First-principles data

Task: estimate the RPBE ΔSCF on r2SCAN+rVV10 geometries result for a surface Ru atom (bonded to 9 Ru, and to N of the adsorbate; 0.1 Å above the adsorbate-free surface's top heavy atom) beside intact adsorbed N2 on Ru(0001) (clean surface) (coverage 0.99 per nm²).
Answer: Ru 3d5/2 XPS peak position on a Fermi-referenced binding-energy scale calibrated with one measured line 279.89 eV and Ru 3d5/2 core-level shift with respect to the substrate line -0.10 eV